Computed values

Measurements on the (110) surface of InP (F-43m) find a surface energy of 0.86 J/m² ((110) face, fracture surface energy). Calculations on indium monophosphide (1 1 0) (18.7 Å slab) with Vashishta (force field) yield an E$_{surf}$ of 0.60 J/m^2. With LDA, we obtain for the (11-20) surface of MgZn2Te3 (P3m1) (6.5 Å film) (remark: doubtful: it includes the strain energy of another functional's geometry) an E$_{surf}$ of 0.42 J/m^2. Calculations on monoclinic PtPdGeSi (0 1 0) (P2$_{1}$/m) (7.2 Å slab) with LDA (remark: doubtful: it includes the strain energy of another functional's geometry) yield an E$_{surf}$ of 1.74 J/m^2. With LAK, we obtain for tetragonal Pb$_{2}$SSe (1 1 0) (P4mm) (18.4 Å slab) (remark: doubtful: it includes the strain energy of another functional's geometry) an E$_{surf}$ of 0.20 J/m^2.